Computed values

| crystal | symmetry | case | theory | local magnetic moment on Ir in the transition state [Bohr magnetons] | transition-state relaxation volume [Å³] | minimum Ir-Si distance at the transition state [Å] | minimum Ir-Mo distance at the transition state [Å] |
|---|---|---|---|---|---|---|---|
| tetragonal MoSi₂ (moly disilicide) | #139 | Irᵢ diffusion | r²SCAN | 0 | 28.0 | 2.16 | 2.46 |